First-principles data

DFT (PBEsol) gives a (110) slab of tetragonal MoRu2Al in P4/mmm (film thickness 6.3 Å) an average DOS within approximately ±0.2 eV of the Fermi level of 0.885 states/eV per atom.
mTASK predicts that a (110) slab of cubic TiPtCuAl in F-43m (film thickness 6.5 Å) has an average DOS within approximately ±0.2 eV of the Fermi level of 0.524 states/eV per atom.
DFT (PBEsol) gives PdTi2Ge2 in P4/mbm an average DOS within approximately ±0.2 eV of the Fermi level of 0.651 states/eV per atom.
HSE06 hybrid DFT gives orthorhombic TaW2B4 in Immm an average DOS within approximately ±0.2 eV of the Fermi level of 0.254 states/eV per atom.